Computed values

The H-F pair (H_i–F_O) in theta-Al2O3 [C2/m, monoclinic] (charge +1, spin 1/2, on the O site with 3 Al at a mean 1.83 Å, about C1 symmetry, nucleus: O with 3 Al at 1.73 to 1.84 Å, 2.51 Å from the atom with the most spin) was studied in HSE06 (remark: this charge is never the stable one), where its p-projected spin magnetization within the atom's PAW sphere equals 0.035 electrons.